First-principles data

AlB<sub>2</sub>P<sub>2</sub>As (space group I-4m2), +0.5% uniaxial deformation along [001]
functional: PBEsol
mean transverse strain: -0.128 %

rutile-type RuO<sub>2</sub>, +0.75% uniaxial deformation along [110]
functional: PBEsol
mean transverse strain: -0.122 %

BeZnS<sub>2</sub> (space group P3m1), +1% uniaxial deformation along [0001]
functional: PBEsol
mean transverse strain: -0.224 %

B2NP (space group P-4m2), -0.5% uniaxial strain along [001]
functional: r2SCAN
mean transverse strain: 0.100 %

CaC2-type YC<sub>2</sub>, -3% uniaxial deformation along [001]
functional: PBEsol
mean transverse strain: 0.224 %

Mg<sub>3</sub>Sb<sub>2</sub> (space group P-3m1), +2% uniaxial deformation along [11-20]
functional: r2SCAN
mean transverse strain: -0.597 %

BeZnSeTe (space group R3m), +1% uniaxial deformation along [0001]
functional: PBEsol
mean transverse strain: -0.283 %

TiSiO4 (space group I-4m2), -1.2% uniaxial strain along [110]
functional: PBEsol
mean transverse strain: 0.415 %

breithauptite (NiSb), -3% uniaxial deformation along [0001]
functional: PBEsol
mean transverse strain: 0.955 %

AlBP<sub>2</sub> (space group R3m), +2% uniaxial deformation along [11-20]
functional: PBEsol
mean transverse strain: -0.372 %

AlB2-type YB<sub>2</sub>, -1% uniaxial deformation along [11-20]
functional: PBEsol
mean transverse strain: 0.150 %